DFT results

compound & symmetry & case & theory & remark & result \\
\hline
rutile titanium dioxide & P4$_2$/mnm, no. 136 & pair made of substitutional magnesium on the titanium site and substitutional niobium on the titanium site & HSE06 & sensitive to the host's soft mode; the host may rearrange around Mg_Ti–Nb_Ti(+1) & transition level above valence band (+1/-1) 0.42 eV; transition level below conduction band (+1/-1) 2.96 eV \\
HfP$_2$S$_6$ & Fdd2, no. 43 & phosphorus vacancy & HSE06 & - & transition level above valence band (+1/0) 1.33 eV; transition level below conduction band (+1/0) 1.92 eV; transition level above valence band (0/-1) 1.74 eV; transition level below conduction band (0/-1) 1.51 eV \\